We ran GGA-PBEsol on PdPt₂AgO₆ (Cmmm) and found that its electronic DOS in a window of about ±0.2 eV centered on the Fermi energy is 0.367 states/eV per atom.
When ScB₃N₄ (Imm2) is calculated with r2SCAN+D3(BJ), the electronic DOS in a window of about ±0.2 eV centered on the Fermi energy is 0.164 states/eV per atom.
When Sr₂Cu₃O₅ (Cmmm) (-2% (010) biaxial strain) is calculated with HSE, the electronic DOS in a window of about ±0.2 eV centered on the Fermi energy is 0.154 states/eV per atom, the total energy per atom referenced to zero strain is 0.060 meV atom⁻¹ and the direction-averaged in-plane stress σip (positive for tension) is -0.183 GPa.
When PdPt₂Sb₂ (R3̄m) (under uniaxial strain of +2% in the [112̄0] direction) is calculated with DFT-LDA, the electronic DOS in a window of about ±0.2 eV centered on the Fermi energy is 0.374 states/eV per atom.